First-principles data

PdSrF6 (R-3m) by HSE06 => computed band gap Eg 4.23 eV
Mg3P2 (P-3m1) by r²SCAN+rVV10 => ΔEf -0.78 eV/atom; vs measured: Mg3P2 (cubic, Ia-3): formation enthalpy -466 kJ/mol